DFT results

TaNbWMo (space group P4mm, #99) was studied in PBEsol, where its elastic tensor component C<sub>13</sub> equals 170.5 GPa, its elastic tensor component C<sub>33</sub> equals 401.3 GPa, its elastic tensor component C<sub>44</sub> equals 69.11 GPa, its isotropically averaged Drude plasma energy equals 7.931 eV, its ħω_p,ab equals 7.977 eV and its ω<sub>p</sub> ∥ c equals 7.837 eV.
Within PBEsol, TiRh<sub>2</sub>Pd (space group P4/mmm, #123) is found to have an elastic tensor component C<sub>13</sub> of 186.5 GPa, an elastic tensor component C<sub>33</sub> of 359.2 GPa, an elastic tensor component C<sub>44</sub> of 168.3 GPa, an isotropically averaged Drude plasma energy of 5.389 eV, a ħω_p,ab of 5.515 eV and an ω<sub>p</sub> ∥ c of 5.127 eV.
RuNiIr (space group I4mm, #107) was studied in PBEsol, where its elastic tensor component C<sub>13</sub> equals 228.9 GPa, its elastic tensor component C<sub>33</sub> equals 395.8 GPa, its elastic tensor component C<sub>44</sub> equals 199.6 GPa, its isotropically averaged Drude plasma energy equals 6.845 eV, its ħω_p,ab equals 7.284 eV and its ω<sub>p</sub> ∥ c equals 5.870 eV.
Within PBEsol, K<sub>2</sub>PdH<sub>2</sub> (space group I4/mmm, #139) is found to have an elastic tensor component C<sub>13</sub> of 8.73 GPa, an elastic tensor component C<sub>33</sub> of 42.82 GPa, an elastic tensor component C<sub>44</sub> of 7.75 GPa, a Poisson's ratio (Voigt–Reuss–Hill average) of 0.266, a polycrystalline P-wave velocity of 3.328 km s⁻¹ and a speed of sound (shear waves, polycrystal) of 1.880 km s⁻¹.
BaCoNiAs<sub>2</sub> (space group I-4m2, #119) was studied in PBEsol, where its elastic tensor component C<sub>13</sub> equals 68.56 GPa, its elastic tensor component C<sub>33</sub> equals 94.60 GPa, its elastic tensor component C<sub>44</sub> equals 46.91 GPa, its largest single-site spin moment (m<sub>max</sub>) equals 0.582 Bohr magnetons, its Poisson's ratio (Voigt–Reuss–Hill average) equals 0.323 and its polycrystalline P-wave velocity equals 4.053 km s⁻¹.
TiAu<sub>3</sub>In<sub>2</sub> (space group P4/mmm, #123) was studied in PBEsol, where its elastic tensor component C<sub>13</sub> equals 106.1 GPa, its elastic tensor component C<sub>33</sub> equals 128.6 GPa, its elastic tensor component C<sub>44</sub> equals 8.42 GPa, its largest single-site spin moment (m<sub>max</sub>) equals 0.682 Bohr magnetons, its isotropically averaged Drude plasma energy equals 5.059 eV and its ħω_p,ab equals 5.334 eV.
Within PBEsol, BaNi<sub>2</sub>Cd (space group R-3m, #166) is found to have an elastic tensor component C<sub>13</sub> of 21.55 GPa, an elastic tensor component C<sub>33</sub> of 83.17 GPa, an elastic tensor component C<sub>44</sub> of 12.39 GPa, a Poisson's ratio (Voigt–Reuss–Hill average) of 0.333, a polycrystalline P-wave velocity of 3.638 km s⁻¹ and a speed of sound (shear waves, polycrystal) of 1.821 km s⁻¹.
CsMg<sub>4</sub>As<sub>3</sub> (space group P4/mmm, #123) was studied in r2SCAN, where its elastic tensor component C<sub>13</sub> equals 11.01 GPa, its elastic tensor component C<sub>33</sub> equals 43.30 GPa, its elastic tensor component C<sub>44</sub> equals 11.40 GPa, its Poisson's ratio (Voigt–Reuss–Hill average) equals 0.224, its polycrystalline P-wave velocity equals 4.040 km s⁻¹ and its speed of sound (shear waves, polycrystal) equals 2.409 km s⁻¹.